Calculated properties

Q: What does binary-encounter-Bethe (BEB) theory on G0W0 levels//ωB97X-D3(BJ) give for gaseous Sb(SiH3) (name: (silyl)antimony) (remark: not checked against measurements)?
A: The electron-impact ionization rate coefficient (Maxwellian electrons, kT = 2 eV) is 7.5e-16 m³/s, the electron-impact ionization rate coefficient (Maxwellian electrons, kT = 3 eV) is 4.7e-15 m³/s, the electron-impact ionization rate coefficient (Maxwellian electrons, kT = 5 eV) is 2.4e-14 m³/s and the electron-impact ionization rate coefficient (Maxwellian electrons, kT = 10 eV) is 9.8e-14 m³/s.

Q: What does r2SCAN+rVV10 give for the reaction 1/2 Br2(g) → Br(surface) on Br/Pd(111) with 1.3 Br atoms nm⁻² adsorbed on the originally clean surface (A = 0.79 nm² per surface cell) (remark: this method missed its lab check; its electronic state is in doubt; r2SCAN+rVV10's magnetism here may be an artefact)?
A: The mean reaction energy (from zero up to this coverage) is -2.15 eV.

Q: What does PBEsol on HSE06 geometries give for a platinum-on-titanium substitution in rutile (TiO2) (charge +1, spin 1/2, about C1 symmetry, nucleus: O with 3 Ti at 1.92 to 2.05 Å, 2.77 Å from the atom with the most spin) (remark: the sign means little, as η is near 1)?
A: The quadrupole coupling eQVzz/h of ¹⁷O is 0.98 MHz.

Task: estimate the r2SCAN+rVV10 result for an N atom (in C6H18N3Ti; bonded to 2 C and Ti; one of 2 alike) of the adsorbed product of the step Ti(NMe2)4 → Ti(NMe2)3* + NMe2* on bare Si(100) slab with p(2×2) dimer buckling (θ = 0.85 nm⁻²) (remark: the product may have lower forms).
Answer: shortest bond length N-C 1.44 Å, longest bond length N-C 1.45 Å, bond length N-Ti 1.88 Å and height above the adsorbate-free surface's top heavy atom 3.2 Å

Q: What does RPBE on rescaled rev-vdW-DF2 geometries give for S in place of one Ta atom 0.9 Å below the N-terminated ε-TaN(10-11) surface (S relaxes off the site) (remark: the same calculation in rev-vdW-DF2 missed its lab check on pure metals; metastable, as the impurity lies over 1 eV lower away from the site)?
A: The substitution energy (S taken from gaseous H2S minus H2, Ta returned to solid Ta) is 2.33 eV and the segregation energy (from the like site 3.3 Å deep, negative if this site is favored) is -3.06 eV.

Q: What does binary-encounter-Bethe (BEB) theory on G0W0 levels//ωB97X-D3(BJ) give for gaseous TaO(OH)2 (name: dihydroxooxotantalum) (remark: not checked against measurements)?
A: The total electron-impact ionization cross section at 70 eV is 10.4 Å², the total electron-impact ionization cross section at 100 eV is 10.4 Å², the total electron-impact ionization cross section at 200 eV is 8.74 Å², the total electron-impact ionization cross section at 500 eV is 5.38 Å² and the total electron-impact ionization cross section at 1000 eV is 3.33 Å².

Q: What does PBEsol ΔSCF on r2SCAN+rVV10 geometries give for a surface Hf atom (bonded to 6 O, and to F of the adsorbate; 1.3 Å below the adsorbate-free surface's top heavy atom) beside reacted CF2 (split into CF (on Hf and O) and F (on Hf)) on bare (-111) surface of monoclinic HfO2 (θ = 0.76 nm⁻²) (remark: its lab check passed, but had no case like this; its calibration, in a metal, may not carry over; other products may be lower; less sure for a transition metal in a compound)?
A: The core-level Hf 4f7/2 binding energy (from the vacuum level of the adsorbate-free surface, calibrated to one measured line) is 21.12 eV.

Q: What does rev-vdW-DF2 give for CHCHC/Ni2Al3(10-11) (Al-terminated)?
A: The shortest bond from adsorbate C to surface Al is 1.96 Å, the longest C-C bond length within the adsorbate is 1.49 Å and the longest C-H bond length within the adsorbate is 1.10 Å.